Within LDA, Li12TaBi3O16 (R3m) (remark: doubtful: it includes the strain energy of another functional's geometry) is found to have a ΔE_mix vs. I-43m Li3BiO4 and I-43m Li3TaO4 of 2.239 meV per atom.